A full inhibitor layer of aniline (bound by aniline + OH* → C6H6N* + H2O) on amorphous MoO$_3$ surface bearing 4.1 OH groups per square nanometer, a model of the native oxide on Mo metal (inhibitor coverage 2.7 nm⁻² (molecules), 1.46 nm² cell) was studied in rev-vdW-DF2//r2SCAN+rVV10 (remark: r2SCAN+rVV10 missed its lab check on layers' densities and losses; one patch of a glass that a learned potential made; this layer may not form), where its average reaction energy per molecule equals 0.04 eV and its reaction energy of putting back the most weakly held molecule equals 0.06 eV.
the reaction Ti(HN(CH3)2)Cp(NH)* → TiCp(NH)* + HN(CH3)2* on N/Ti-terminated TiN(100) was studied in rev-vdW-DF2 (remark: this method missed its lab check; no saddle, as the path falls straight to the products), where its barrier along the proposed path, relative to the adsorbed reactant equals 0.36 eV.
Within B2GP-PLYP-D3(BJ)//ωB97X-D3(BJ), the gas-phase ion-pair formation e⁻ + ZrCl(OEt) → ZrCl⁺ + OEt⁻ + e⁻ (remark: not checked against measurements; a ground state's spin is unsure) is found to have a thermochemical threshold at 0 K of 10.25 eV.
a two-atom system of uncharged Ga and Pt in free space (pair energy minus the sum of the isolated-atom energies, lowest state found) was studied in scalar-relativistic r2SCAN (remark: not checked against measurements; lacks spin-orbit coupling, which matters here), where its interatomic potential at 1.6 Å equals 6.824 eV, its interatomic potential at 1.8 Å equals -0.593 eV and its interatomic potential at 2 Å equals -3.222 eV.
Cl_O in amorphous In-Ga-Zn-O (In:Ga:Zn = 5:1:6) was studied in HSE06 (remark: a learned potential made the glass; not checked against measurements; some sites trap no further electrons; some of its traps are shallow in r2SCAN, and may ionise in a larger cell), where its standard deviation of the (+1/-1) charge transition level over sites equals 0.40 eV.
The reaction Ru(tmm)(CO)3 → Ru(tmm)(CO)2* + CO* (Ru(tmm)(CO)3 = tricarbonyl(trimethylenemethane)ruthenium) at a full inhibitor layer of methanesulfonic acid (bound by MeSO3H → CH3SO3* + ½ H2; 5.4 per nm²) on pristine Cu(111) (surface cell area 1.48 nm²) was studied in rev-vdW-DF2//r2SCAN+rVV10 (remark: not checked against measurements; a higher saddle may lie on the way; a surface atom is drawn up, over an unknown barrier; an unconfirmed saddle; the inhibitors move aside, over an unknown barrier; the reference layer relaxed to a lower form), where its E$_{TS}$ relative to the separated reactants equals 1.58 eV, its activation barrier from the adsorbed state equals 2.00 eV and its inhibitor-induced shift in transition-state energy (inhibited minus uninhibited surface, each at its best site) equals 1.65 eV.
HfO$_2$ in the tetragonal P42/nmc phase with 6.25% silicon substitution on the cation sublattice (epitaxially strained to the (001) plane of the polar phase at -3% biaxial strain, in its own lowest-energy orientation, single Hf$_{30}$Si$_2$O$_{64}$ SQS) was studied in r2SCAN+rVV10 (remark: not checked against measurements; the tetragonal cell is distorted, and is tetragonal only on average), where its pseudocubic short-axis length equals 4.838 Å, its intermediate axis length of the pseudocubic unit cell equals 5.112 Å and its long-axis lattice parameter of the pseudocubic cell equals 5.264 Å.
N adlayer on the Si-terminated CoSi$_2$(111) surface (supercell area of 1.12 nm²) was studied in RPBE//rev-vdW-DF2 (remark: not checked against measurements; the surface itself rearranges; at best metastable in rev-vdW-DF2; lies above a mixture of thinner and denser layers in rev-vdW-DF2), where its E$_f$ per adsorbate at 5.4 nm⁻² (average, referenced to N$_2$(g)) equals 0.43 eV.
Within DD-PBE0 + transition-state theory with r2SCAN prefactors, an O vacancy with two H inside, in amorphous InGaZnO (cation ratio In:Ga:Zn = 1:1:4) (site-averaged value) (remark: a learned potential made the glass; not checked against measurements; a larger cell would probably lower r2SCAN's barrier at some sites) is found to have a log10 of the lowest-barrier hop rate per second, two H on metals → H$_2$, charge 0, 100 °C of -8.6, a log10 of the lowest-barrier hop rate per second, two H on metals → H$_2$, charge 0, 250 °C of -2.3 and a log10 of the lowest-barrier hop rate per second, two H on metals → H$_2$, charge 0, 400 °C of 1.2.
Within DD-RSH-CAM, La on Ga's site in GaAl7N8 [Cm] (an ordered alloy) (remark: less sure for a partly filled d or f shell) is found to have a transition level ε(+/2+) measured from the VBM of 0.43 eV, a transition level ε(+/2+) measured down from the CBM of 5.55 eV, a transition level ε(0/+) measured from the VBM of 1.24 eV and a donor ionization energy (0/+) of 4.75 eV.
The reaction MoCl5 → MoCl4* + Cl* at a full inhibitor layer of acetic acid (bound by AcOH + OH* → C2H3O2* + H2O; 4.5 per nm²) on hydroxylated m-ZrO$_2$($\bar{1}$11) slab carrying 4.5 bridging OH per nm² (surface cell area 1.33 nm²) was studied in optB88-vdW//r2SCAN+rVV10 (remark: not checked against measurements; a surface atom is drawn up, over an unknown barrier; other bonds change too), where its final-state energy with products adsorbed, relative to reactants at infinite separation equals -1.41 eV.
a two-atom system of uncharged F and Cd in free space (lowest electronic state found, head-on collision, vs. center-of-mass energy) was studied in scalar-relativistic PBE0 (remark: not checked against measurements), where its r$_{min}$(E = 1 eV) equals 1.554 Å, its r$_{min}$(E = 3 eV) equals 1.486 Å, its r$_{min}$(E = 10 eV) equals 1.346 Å, its r$_{min}$(E = 30 eV) equals 1.161 Å, its r$_{min}$(E = 100 eV) equals 0.912 Å and its r$_{min}$(E = 300 eV) equals 0.686 Å.
Within transition-state theory on r2SCAN+rVV10, one HF molecule in 7 at.% F-doped silica glass (SiOF) modeled as Si$_{36}$F$_8$O$_{68}$ (at the migration bottleneck of one glass model, centred 2.65 Å from the nearest atom before gas insertion, tightest contact 2.19 Å from guest H to host O) (remark: not checked against measurements; the glass is a bond-switching model; the gas only turns or shifts at the saddle; uncertain by an order of magnitude or more; a real film may be far more permeable) is found to have a decadic logarithm of the gas permeability coefficient in mol·m⁻¹·s⁻¹·Pa⁻¹ for that cell at infinite dilution and 200 °C of -11.7, a decadic logarithm of the gas permeability coefficient in mol·m⁻¹·s⁻¹·Pa⁻¹ for that cell at infinite dilution and 400 °C of -12.3 and a decadic logarithm of the gas permeability coefficient in mol·m⁻¹·s⁻¹·Pa⁻¹ for that cell at infinite dilution and 900 °C of -12.8.
An O atom (bonded to 3 In and 1 Zn at 2.04 to 2.43 Å) in amorphous phase of In-Ga-Zn-O with 2:2:1 cation stoichiometry (undefected host, quenched structure no. 6) was studied in LAK on r2SCAN geometries (remark: such values missed their lab check; a learned potential made the glass), where its nuclear quadrupole coupling constant C_Q of ¹⁷O equals 3.61 MHz.
Within RPBE//rev-vdW-DF2, W(110) with adsorbed CCHCH(O)CH$_2$CC (remark: the same calculation in rev-vdW-DF2 missed its lab check) is found to have a formation energy w.r.t. CH$_4$(g) + H$_2$O(g) + H$_2$(g) of 5.67 eV.
the gas-phase reaction MoCp2H2 → MoCp2H + H was studied in CCSD(T)//PBE0-D3(BJ) (remark: not checked against measurements), where its bond dissociation enthalpy, ΔH_298 equals 288.7 kJ/mol.